| crystal | symmetry | case | functional | remark | result |
|---|---|---|---|---|---|
| substitutionally doped 2H-MoSe2 (P63/mmc, V on Mo, site fraction 12.5%, N_V = 2.0×10²¹ cm⁻³) | - | bulk layered compound, periodic impurities in the neutral charge state, lattice vectors from r2SCAN+rVV10 before doping, SOC off | TASK on r2SCAN+rVV10 geometries | not checked against measurements | E_VBM − EF (pristine host, rigid bands, equal hole concentration) 0.478 eV; DOS at the Fermi level in the rigid-band approximation (undoped host, same hole density) 1.4e+22 per eV per cm³ |
| gaseous CoCl2(AsH3)⁺ | - | quintet, cation of: (arsine)dichlorocobalt | PBE0-D3(BJ)//ωB97X-D3(BJ) | the triplet is spin-contaminated, so the true gap may differ much; a ground state's spin is unsure | ΔE(quintet → triplet) excluding zero-point energy 0.11 eV |
| the reaction Ni(CO)3* → Ni(CO)2* + CO* on Al/Ni-terminated NiAl(110) precovered with 5.3 Al(CH3) per nm² | - | 0.94 nm² cell | optB88-vdW//rev-vdW-DF2 | the same calculation in rev-vdW-DF2 missed its lab check on clean surfaces' barriers; the barrier may be too low, as DFT didn't follow the whole path | energy barrier for the surface reaction from the adsorbed initial state 0.31 eV; reverse activation barrier from the separately adsorbed products 1.08 eV; ΔΔE_TS (covered − clean, each vs. gas phase) 0.16 eV |
| Si3N4 on the polar faces of Al0.25Ga0.75N | - | N atom (bonded to 3 Si at 1.70 to 2.04 Å; 2.0 Å from the defect's centre; 1.8 Å into the amorphous Si3N4 from the interface at the N face (000-1) of Al0.25Ga0.75N) at a Si dangling bond (backed by three N) (charge -1; 1.0 Å into the amorphous Si3N4 from the interface at the N face (000-1) of Al0.25Ga0.75N) in a stack | HSE06 ΔSCF | atoms' shifts narrowly missed their lab check; one small model of the interface; includes this model's interface dipole | N 1s core-level shift (CLS) from the mean binding energy inside the Al0.25Ga0.75N in the absence of the defect -0.81 eV |
| OH-terminated amorphous SiO2 (4.1 OH nm⁻²) | - | reaction O-H* + HfCpCl3 → O-HfCl3* + CpH (HfCpCl3 = trichloro(cyclopentadienyl)hafnium), surface cell area 1.45 nm² | ωB97M-V//r2SCAN+rVV10 | not checked against measurements; includes a surface proton's move; one patch of a glass that a learned potential made; the reference surface relaxed to a lower form; the slab has a lower form | reaction energy from the separated reactants to the adsorbed products -1.23 eV; reaction energy from the separated reactants to the separated products -0.45 eV; byproduct desorption energy, E_des 0.78 eV |
| the reaction C2H2* → 2 CH* on Al/Rh-terminated RhAl(110) | - | - | optB88-vdW//rev-vdW-DF2 | the same calculation in rev-vdW-DF2 missed its lab check | energy barrier for the surface reaction from the adsorbed initial state 2.01 eV; ETS − E(gas-phase reactant) -0.23 eV |
| gas-phase dissociation TiCl4(OMe2)⁻ → TiCl3(OMe2) + Cl⁻ | - | - | ωB97M-V//ωB97X-D3(BJ) | not checked against measurements | energy of dissociation at 0 K 2.22 eV |
| (112) facet of tetragonal WSi2, Si-terminated, with adsorbed N(CH3)2 | - | supercell area of 1.24 nm² | rev-vdW-DF2 | - | work function at an adsorbate density of 0.8 nm⁻² 4.25 eV; average Bader charge per adsorbate at a coverage of 0.8 nm⁻² -0.73 e; work function at an adsorbate density of 1.6 nm⁻² 4.00 eV; average Bader charge per adsorbate at a coverage of 1.6 nm⁻² -0.74 e; work function at an adsorbate density of 2.4 nm⁻² 3.86 eV; average Bader charge per adsorbate at a coverage of 2.4 nm⁻² -0.74 e |
| amorphous In-Ga-Zn-O (In:Ga:Zn = 1:1:2) | - | O atom (of a hydroxyl; neighbours Zn at 2.13 Å (which has 4 O), In at 2.17 Å (5 O), In at 2.39 Å (5 O); H at 1.018 Å; 1.02 Å from the defect) at interstitial H (charge +1; as a hydroxyl; nearest metals In at 2.5 Å, Zn at 2.5 Å, In at 2.7 Å, In at 2.7 Å and Zn at 2.7 Å), broadening of 1 eV, energy axis shifted so the ZnO peak matches experiment | r2SCAN with a full core hole | not checked against measurements; a learned potential made the glass | absolute height of the 1st of 3 peaks in the oxygen K-edge absorption spectrum 1.01 Mb; cross section at the 2nd of 3 maxima in the O K-edge NEXAFS 1.35 Mb; σ_abs at the 3rd of 3 O K-edge peaks 0.37 Mb |
| initially bare wurtzite ZnO(10-10), after replacing 4.5 O per nm² by 2 F each | - | 1.34 nm² cell | r2SCAN+rVV10 | from a provisional projection | ICOHP_avg,before of retained Zn–O back bonds for surface Zn that ends up bonded to 1 added F -2.10 eV; final-state average ICOHP of the unbroken back bonds to O of surface Zn atoms having 1 added F neighbors -2.16 eV |
| reaction Mo(cyclo[C(CHCH3)CHCHCHCHCH])(PhEt)* → Mo(PhEt)* + cyclo[C(CHCH3)CHCHCHCHCH]* on Mo(321) | - | PhEt: ethylbenzene | harmonic transition-state theory on RPBE//rev-vdW-DF2 | close to its periodic image, so may depend on the cell's size; only an estimate, as no saddle converged | decadic logarithm of the forward rate coefficient in s⁻¹ at 200 °C -5.1; decadic logarithm of the forward rate coefficient in s⁻¹ at 300 °C -1.8; decadic logarithm of the forward rate coefficient in s⁻¹ at 400 °C 0.5 |
| titanium trialuminide | I4/mmm, No. 139 | silicon diffusion by exchange with a vacancy, replacing aluminum, with an aluminum-site vacancy as its partner | optB86b-vdW on r2SCAN geometries | not checked against measurements | Eb(solute–vacancy), with Eb > 0 for attraction 0.09 eV |